Simulation summary

Compound & Symmetry & Functional & Result \\
\hline
Cu$_8$Se$_3$S$_3$ & R-3m, rhombohedral & DFT (r2SCAN) & 3d orbital population per Cu atom (occupied states) 9.7; barycentre of the filled part of the Cu 3d band referenced to the Fermi energy -2.31 eV; 4p orbital population per Se atom (occupied states) 4.8; barycentre of the filled part of the Se 4p band referenced to the Fermi energy -3.89 eV; 3p orbital population per S atom (occupied states) 5.0; barycentre of the filled part of the S 3p band referenced to the Fermi energy -3.96 eV \\
Na3B3O5(OH)2 & Pnma & DFT (r2SCAN) & 1s orbital population per H atom (occupied states) 0.4; centre of gravity of the occupied H 1s states with respect to the top of the valence band -6.21 eV; 2p orbital population per B atom (occupied states) 1.1; centre of gravity of the occupied B 2p states with respect to the top of the valence band -4.90 eV; 2p orbital population per O atom (occupied states) 5.0; centre of gravity of the occupied O 2p states with respect to the top of the valence band -2.87 eV \\
CeP & Pm-3m & DFT (r2SCAN) & 5d orbital population per Ce atom (occupied states) 2.0; 4f orbital population per Ce atom (occupied states) 1.1; barycentre of the filled part of the Ce 4f band referenced to the Fermi energy -0.45 eV; 3p orbital population per P atom (occupied states) 3.7; barycentre of the filled part of the P 3p band referenced to the Fermi energy -2.27 eV \\
VAsO$_2$Cl & P2$_1$/m, monoclinic & r2SCAN+U & 2p orbital population per O atom (occupied states) 4.8; centre of gravity of the occupied O 2p states with respect to the top of the valence band -4.77 eV; 3p orbital population per Cl atom (occupied states) 5.5; centre of gravity of the occupied Cl 3p states with respect to the top of the valence band -4.34 eV \\
In$_{15}$SnO$_{24}$ & C2, monoclinic & DFT (r2SCAN) & 5p orbital population per Sn atom (occupied states) 0.9; barycentre of the filled part of the Sn 5p band referenced to the Fermi energy -6.61 eV; 2p orbital population per O atom (occupied states) 4.9; barycentre of the filled part of the O 2p band referenced to the Fermi energy -5.14 eV \\
C$_{12}$H$_{13}$BrO$_3$ & P2$_1$, monoclinic & r2SCAN+rVV10 & 4p orbital population per Br atom (occupied states) 5.0; centre of gravity of the occupied Br 4p states with respect to the top of the valence band -2.11 eV \\
Sc6AsP3S2 & C2/m & DFT (r2SCAN) & 3p orbital population per P atom (occupied states) 4.1; barycentre of the filled part of the P 3p band referenced to the Fermi energy -3.41 eV; 3p orbital population per S atom (occupied states) 4.8; barycentre of the filled part of the S 3p band referenced to the Fermi energy -5.05 eV \\
La$_2$Ag$_3$ & Cmcm, orthorhombic & DFT (r2SCAN) & 5d orbital population per La atom (occupied states) 2.3; barycentre of the filled part of the La 5d band referenced to the Fermi energy -1.70 eV; 4f orbital population per La atom (occupied states) 0.1; barycentre of the filled part of the La 4f band referenced to the Fermi energy -1.68 eV; 4d orbital population per Ag atom (occupied states) 9.8; barycentre of the filled part of the Ag 4d band referenced to the Fermi energy -5.10 eV \\
IrSbSe$_4$ & C2/m, monoclinic & r2SCAN+rVV10 & 5d orbital population per Ir atom (occupied states) 7.6; centre of gravity of the occupied Ir 5d states with respect to the top of the valence band -2.81 eV; 5s orbital population per Sb atom (occupied states) 1.6; centre of gravity of the occupied Sb 5s states with respect to the top of the valence band -9.96 eV; 5p orbital population per Sb atom (occupied states) 2.6; 4p orbital population per Se atom (occupied states) 4.3 \\
Ca2ZrPt4Ga3 & P-4m2 & DFT (r2SCAN) & 4d orbital population per Zr atom (occupied states) 3.0; barycentre of the filled part of the Zr 4d band referenced to the Fermi energy -2.80 eV; 5d orbital population per Pt atom (occupied states) 9.0; barycentre of the filled part of the Pt 5d band referenced to the Fermi energy -3.78 eV; 4s orbital population per Ga atom (occupied states) 1.3; barycentre of the filled part of the Ga 4s band referenced to the Fermi energy -6.96 eV \\
Ag$_4$BiP$_{10}$ & R3m, rhombohedral & DFT (r2SCAN) & 3p orbital population per P atom (occupied states) 3.5; barycentre of the filled part of the P 3p band referenced to the Fermi energy -4.87 eV \\
MgFeGe$_2$O$_6$ & P2$_1$/c, monoclinic & r2SCAN+U & 2p orbital population per O atom (occupied states) 5.1; centre of gravity of the occupied O 2p states with respect to the top of the valence band -4.65 eV \\
CeVSbO$_6$ & P-31c, trigonal & r2SCAN+U & 5s orbital population per Sb atom (occupied states) 0.7; centre of gravity of the occupied Sb 5s states with respect to the top of the valence band -9.25 eV; 5p orbital population per Sb atom (occupied states) 1.0; centre of gravity of the occupied Sb 5p states with respect to the top of the valence band -6.23 eV; 2p orbital population per O atom (occupied states) 4.9; centre of gravity of the occupied O 2p states with respect to the top of the valence band -3.99 eV \\
BiSb & R3m, rhombohedral & r2SCAN+rVV10 & 5p orbital population per Sb atom (occupied states) 3.3; barycentre of the filled part of the Sb 5p band referenced to the Fermi energy -2.72 eV \\
ZnCoTeO$_6$ & P-31c, trigonal & r2SCAN+U & 5p orbital population per Te atom (occupied states) 1.2; centre of gravity of the occupied Te 5p states with respect to the top of the valence band -5.51 eV; 2p orbital population per O atom (occupied states) 5.0; centre of gravity of the occupied O 2p states with respect to the top of the valence band -2.85 eV \\
ZnVAs$_2$O$_7$ & P2$_1$/c, monoclinic & r2SCAN+U & 4p orbital population per As atom (occupied states) 1.4; centre of gravity of the occupied As 4p states with respect to the top of the valence band -5.34 eV; 2p orbital population per O atom (occupied states) 5.0; centre of gravity of the occupied O 2p states with respect to the top of the valence band -3.82 eV \\
CePt$_2$Sn$_2$ & P4/nmm, tetragonal & DFT (r2SCAN) & 5d orbital population per Ce atom (occupied states) 2.0; barycentre of the filled part of the Ce 5d band referenced to the Fermi energy -2.43 eV; 4f orbital population per Ce atom (occupied states) 1.2; barycentre of the filled part of the Ce 4f band referenced to the Fermi energy -0.54 eV; 5d orbital population per Pt atom (occupied states) 9.1; barycentre of the filled part of the Pt 5d band referenced to the Fermi energy -3.58 eV \\
ScPSe$_3$S & P-1, triclinic & r2SCAN+rVV10 & 3d orbital population per Sc atom (occupied states) 1.6; centre of gravity of the occupied Sc 3d states with respect to the top of the valence band -2.36 eV; 3p orbital population per P atom (occupied states) 2.9; 4p orbital population per Se atom (occupied states) 4.4; centre of gravity of the occupied Se 4p states with respect to the top of the valence band -2.37 eV; 3p orbital population per S atom (occupied states) 4.6 \\
BaCa$_2$As$_2$ & P-3m1, trigonal & r2SCAN+rVV10 & 5p orbital population per Ba atom (occupied states) 6.0; centre of gravity of the occupied Ba 5p states with respect to the top of the valence band -12.59 eV; 4s orbital population per As atom (occupied states) 1.8; centre of gravity of the occupied As 4s states with respect to the top of the valence band -8.72 eV; 4p orbital population per As atom (occupied states) 5.0; centre of gravity of the occupied As 4p states with respect to the top of the valence band -0.64 eV \\
V3Ru4Cu & R-3m & DFT (r2SCAN) & 3d orbital population per V atom (occupied states) 3.8; barycentre of the filled part of the V 3d band referenced to the Fermi energy -2.90 eV; 4d orbital population per Ru atom (occupied states) 7.3; barycentre of the filled part of the Ru 4d band referenced to the Fermi energy -3.28 eV; 3d orbital population per Cu atom (occupied states) 9.7; barycentre of the filled part of the Cu 3d band referenced to the Fermi energy -2.93 eV \\
Hf4Ga2CN & P-3m1 & DFT (r2SCAN) & 5d orbital population per Hf atom (occupied states) 2.8; barycentre of the filled part of the Hf 5d band referenced to the Fermi energy -3.03 eV; 4s orbital population per Ga atom (occupied states) 1.2; barycentre of the filled part of the Ga 4s band referenced to the Fermi energy -6.26 eV; 4p orbital population per Ga atom (occupied states) 2.2; barycentre of the filled part of the Ga 4p band referenced to the Fermi energy -2.56 eV \\
Y$_4$AuSeS$_2$ & P2/m, monoclinic & DFT (r2SCAN) & 3p orbital population per S atom (occupied states) 4.7; barycentre of the filled part of the S 3p band referenced to the Fermi energy -5.19 eV \\
C$_7$H$_{11}$NO$_7$ & P2$_1$, monoclinic & r2SCAN+rVV10 & 2p orbital population per C atom (occupied states) 2.4; centre of gravity of the occupied C 2p states with respect to the top of the valence band -4.93 eV; 1s orbital population per H atom (occupied states) 0.6; centre of gravity of the occupied H 1s states with respect to the top of the valence band -5.81 eV; 2p orbital population per O atom (occupied states) 4.7; centre of gravity of the occupied O 2p states with respect to the top of the valence band -3.01 eV \\
RbFeTaSe3 & P21/m & DFT (r2SCAN) & 4p orbital population per Rb atom (occupied states) 6.0; centre of gravity of the occupied Rb 4p states with respect to the top of the valence band -12.24 eV; 3d orbital population per Fe atom (occupied states) 6.7; centre of gravity of the occupied Fe 3d states with respect to the top of the valence band -2.77 eV; 5d orbital population per Ta atom (occupied states) 3.9; centre of gravity of the occupied Ta 5d states with respect to the top of the valence band -3.35 eV \\
Ti$_3$CPN & P-3m1, trigonal & DFT (r2SCAN) & 2p orbital population per N atom (occupied states) 4.2; barycentre of the filled part of the N 2p band referenced to the Fermi energy -5.54 eV \\
MgZrSb & P4/nmm, tetragonal & DFT (r2SCAN) & 4d orbital population per Zr atom (occupied states) 3.4; barycentre of the filled part of the Zr 4d band referenced to the Fermi energy -1.47 eV; 5s orbital population per Sb atom (occupied states) 1.7; barycentre of the filled part of the Sb 5s band referenced to the Fermi energy -9.68 eV; 5p orbital population per Sb atom (occupied states) 4.3; barycentre of the filled part of the Sb 5p band referenced to the Fermi energy -2.93 eV \\
Ni$_{15}$Al$_4$Ge & P4/mmm, tetragonal & DFT (r2SCAN) & 4p orbital population per Ge atom (occupied states) 3.0; barycentre of the filled part of the Ge 4p band referenced to the Fermi energy -4.99 eV \\
Ba$_3$SrI$_8$ & I4/mmm, tetragonal & r2SCAN+rVV10 & 5p orbital population per Ba atom (occupied states) 6.0; centre of gravity of the occupied Ba 5p states with respect to the top of the valence band -12.43 eV; 5p orbital population per I atom (occupied states) 5.7; centre of gravity of the occupied I 5p states with respect to the top of the valence band -1.38 eV \\
Cu$_3$Ag$_{17}$ & P1, triclinic & DFT (r2SCAN) & 3d orbital population per Cu atom (occupied states) 9.8; barycentre of the filled part of the Cu 3d band referenced to the Fermi energy -2.44 eV; 4d orbital population per Ag atom (occupied states) 9.9; barycentre of the filled part of the Ag 4d band referenced to the Fermi energy -4.84 eV \\
Ba$_3$ScGa$_2$O$_8$ & C2/m, monoclinic & DFT (r2SCAN) & 5p orbital population per Ba atom (occupied states) 5.9; centre of gravity of the occupied Ba 5p states with respect to the top of the valence band -10.54 eV; 3d orbital population per Sc atom (occupied states) 1.2; centre of gravity of the occupied Sc 3d states with respect to the top of the valence band -2.17 eV; 4s orbital population per Ga atom (occupied states) 0.5; centre of gravity of the occupied Ga 4s states with respect to the top of the valence band -4.94 eV \\
Cu$_3$OF$_5$ & P-1, triclinic & DFT (r2SCAN) & 3d orbital population per Cu atom (occupied states) 9.0; centre of gravity of the occupied Cu 3d states with respect to the top of the valence band -2.52 eV; 2p orbital population per O atom (occupied states) 5.0; centre of gravity of the occupied O 2p states with respect to the top of the valence band -2.53 eV; 2p orbital population per F atom (occupied states) 5.7; centre of gravity of the occupied F 2p states with respect to the top of the valence band -4.55 eV \\
C$_{10}$H$_6$Br$_2$ & Pnma, orthorhombic & r2SCAN+rVV10 & 2p orbital population per C atom (occupied states) 3.0; 1s orbital population per H atom (occupied states) 0.6; centre of gravity of the occupied H 1s states with respect to the top of the valence band -6.13 eV; 4p orbital population per Br atom (occupied states) 5.0; centre of gravity of the occupied Br 4p states with respect to the top of the valence band -3.29 eV \\